Zn$_4$SSe$_2$Te (space group Pmm2), -2% uniaxial strain parallel to [100] by PBEsol => electron effective mass 0.11 m_0
Pb$_2$ZrHfO$_6$ (space group P4mm), biaxial ε$_∥$ = +1%, (001) plane by PBE => electron effective mass 0.34 m_0